Computed values

RPBE ΔSCF on r2SCAN+rVV10 geometries predicts that a surface Mo atom (bonded to O and 10 Mo, and to N of the adsorbate; 1.0 Å below the adsorbate-free surface's top heavy atom) beside the adsorbed product of the step SiMe3(NMe2) → SiMe3* + NMe2* on (110) surface of molybdenum with a 2×1 superstructure of oxygen in threefold hollows at half-monolayer coverage (surface coverage 0.89 nm⁻²) (remark: its lab check passed, but had no case like this; the product may have lower forms) has a Mo 3d5/2 BE (vs. E_F, one-point calibration to experiment) of 228.15 eV and a ΔBE(Mo 3d5/2) vs. the substrate peak of 0.25 eV.